Calculated properties

gas-phase reaction MoCl3(OiPr)2 → MoCl3(OiPr) + OiPr | a collision-limit estimate on ωB97M(2)//PBE0-D3(BJ) (remark: not checked against measurements) | log10 of the upper limit to the high-pressure-limit rate constant (s⁻¹) at 200 °C: -11.1 | log10 of the upper limit to the high-pressure-limit rate constant (s⁻¹) at 300 °C: -5.6 | log10 of the upper limit to the high-pressure-limit rate constant (s⁻¹) at 400 °C: -1.7
an isolated pair of neutral N and W atoms, lowest electronic state found, relative to the separate atoms | scalar-relativistic PBE0 (remark: not checked against measurements) | interaction energy ΔE_int at 0.2 Å: 8165.3 eV | interaction energy ΔE_int at 0.25 Å: 4984.7 eV | interaction energy ΔE_int at 0.3 Å: 3243.7 eV | interaction energy ΔE_int at 0.35 Å: 2176.4 eV | interaction energy ΔE_int at 0.4 Å: 1498.8 eV | interaction energy ΔE_int at 0.45 Å: 1061.8 eV
GaAs (gallium(III) arsenide) (F-43m, no. 216), tellurium on the arsenic sublattice at the As-core 90° Shockley partial dislocation, Burgers vector 1/6⟨112⟩, line along ⟨110⟩, glide plane (111), core structure: glide set, with the double-period reconstruction, one defect per 16.0 Å of line | dielectric-dependent r2SCAN hybrid on r2SCAN geometries (remark: the same calculation in r2SCAN missed its lab check in Si; includes the potential of a charged line, which depends on the cell) | dislocation binding energy with the Fermi level at the middle of the band gap, positive if attractive, defect charge +1 in the bulk and -1 at the dislocation core: 0.33 eV
alpha-Al2O3 (R-3c), Sb on Al's site | HSE06 | nearest-neighbor Sb-O distance (charge state -2): 2.08 Å | Δr(Sb) from the lattice site, q = -2: 0.76 Å | nearest-neighbor Sb-O distance (charge state -4): 2.08 Å | Δr(Sb) from the lattice site, q = -4: 0.97 Å
bare Mo(110) surface, bis(tert-butylimido)bis(dimethylamido)molybdenum adsorbed on a full inhibitor layer of trimethoxy(propyl)silane (bound by Si(nPr)(OMe)3 → SiC5H13O2* + CH2O* + ½ H2; 2.0 per nm²), supercell area of 1.54 nm² | optB88-vdW//r2SCAN+rVV10 (remark: not checked against measurements) | molecular adsorption energy (negative if bound): -1.16 eV
Ti2CN (I41/amd, no. 141), Cu at the Ti position, alloy with an ordered atomic arrangement | r2SCAN | net Bader charge of copper: 0.68 e | local magnetic moment on Cu: 0.0 Bohr magnetons | relaxation volume: 1.0 Å³ | shortest copper-carbon distance: 1.96 Å | shortest copper-nitrogen distance: 2.27 Å
substitutional nitrogen impurity (N_O) in low-density (5.53 g cm⁻³) amorphous InGaZnO4, site mean | DD-PBE0 (remark: a learned potential made the glass; not checked against measurements, and a related check on crystals missed; the sites that gave a value needn't be typical) | V_O filling energy per ½N2 (charge 0 vacant, -1 occupied, εF at the CBM, negative if energy is released): 0.04 eV | V_O filling energy per ½N2 (charge +2 vacant, -1 occupied, εF at the CBM, negative if energy is released): -1.24 eV
TiH(CH3)Cl2* → Ti(CH3)Cl2* + H* step on the Al-terminated γ-TiAl(110) slab | r2SCAN+rVV10//rev-vdW-DF2 (remark: this method puts whole depositions too far uphill; the energy of spin polarization is rev-vdW-DF2's; the slab's lower magnetic state isn't used) | reaction energy relative to isolated adsorbed species, without coadsorbate interactions: 0.02 eV
clean Si(111)-2×2 with adatoms, band of the umbrella of SiH3 bonded to Si (one mode per cell) at the reacting site after the step SiH4(g) → SiH3* + H* (at an adatom and the nearest rest atom (bare Si and bare Si)), simulation cell of 1.5 nm² | r2SCAN+rVV10 (remark: the product may have lower forms) | wave number (harmonic): 857 cm^-1 | harmonic frequency with H replaced by D: 637 cm^-1
SiH4* → SiH3* + H* on Si-terminated C54-TiSi2(111) with 10.3 Cl/nm² preadsorbed, A = 1.36 nm² | rev-vdW-DF2 (remark: not checked against measurements; the surface itself rearranges; the layer rearranges into a lower form than its reference; an adsorbed state may be short-lived; the layer has a lower arrangement that the search missed; may include a further rebuilding of the surface) | reaction energy relative to isolated adsorbed species, without coadsorbate interactions: 0.20 eV
PdAl (P213, no. 198), Al_Pd–Pd_i complex, lowest-energy configuration found | r2SCAN | point-defect relaxation volume from a 128-site supercell calculation: 24.1 Å³
reaction SiCl2(NiPr2)(g) → SiCl2(g) + NiPr2(g) | B2GP-PLYP-D3(BJ)//ωB97X-D3(BJ) (remark: not checked against measurements) | bond dissociation energy at 0 K: 2.27 eV
LaNi2Si2 (I4/mmm, no. 139), DFT-r2SCAN optimised crystal structure | r2SCAN + Boltzmann transport with a constant relaxation time (remark: this method missed its lab check on Hall coefficients for a constant mean free path) | initial slope dρ_H/dB of the ordinary Hall resistivity for B ∥ a at 295 K (negative if electron-like): 1.76 ×10⁻¹⁰ m³/C | low-field ordinary RH (295 K, H ∥ c): -1.88 ×10⁻¹⁰ m³/C | ordinary Hall coefficient R0 in the weak-field limit at 295 K, averaged over directions (negative for electron-like carriers): 0.547 ×10⁻¹⁰ m³/C
monoclinic hafnia (P21/c, no. 14), O vacancy adjacent to the O vacancy, charge -1, spin 1/2, on the O site with 4 Hf at a mean 2.20 Å and the O site with 4 Hf at a mean 2.20 Å, about Ci symmetry, nucleus: Hf with 7 O at 2.04 to 2.24 Å, 4.05 Å from the atom with the most spin, mean of 2 alike | DD-PBE0 on HSE06 geometries | spin density integrated over the atom's Voronoi cell: 0.002 electrons
amorphous oxide with a metal composition of In:Ga:Zn = 2:2:1, Ga atom (neighbours O at 1.82, 1.84, 1.85 and 1.86 Å; nearest metal Zn at 2.75 Å), non-defective cell, melt-quench realization 6 | LAK ΔSCF on r2SCAN geometries (remark: not checked against measurements; a learned potential made the glass) | Ga 2p XPS binding energy shift vs. the mean over Ga atoms in the defect-free film: 0.26 eV
gas-phase dissociative ionization e⁻ + Ir(thd) → Ir⁺ + thd + 2 e⁻, thd: 2,2,6,6-tetramethyl-3,5-heptanedionato | ωB97M-V//ωB97X-D3(BJ) (remark: not checked against measurements; includes a large, rough spin-orbit shift; a ground state's spin is unsure) | 0 K thermochemical threshold energy: 12.06 eV